compound  symmetry  method  remark  formation energy referenced to the Cmmm phases of SiSSe and GeSSe [meV/atom]
Ge1 S4 Se4 Si3  No. 44  rev-vdW-DF2  doubtful: it includes the strain energy of another functional's geometry  1.750